## rhombohedral SbAs$_{3}$ (space group R-3m)
r²SCAN+rVV10 results
bulk elastic modulus: 39 GPa